Calculated properties

Crystal  Method  Valence offset (film less substrate) [eV]  Conduction offset (film less substrate) [eV]
rhombohedral TlSbTe₂(011̄2)/orthorhombic MoO₃(100) interface  r2SCAN+rVV10 with HSE06 band edges  3.20  0.106